DFT results

At the PBE level, CuAu-ordered GaInSb2 shows an InSb–GaSb mixing energy (F-43m endmembers as reference) of 15.27 meV/atom.